Calculated properties

* Cu₂Be₂GeO₅ (space group Ibam, No. 72): DFT (r2SCAN) D_calc 4.57 g/cc, energy relative to the most stable decomposition products 98 meV atom⁻¹, cohesive energy (E_coh) 5.15 eV atom⁻¹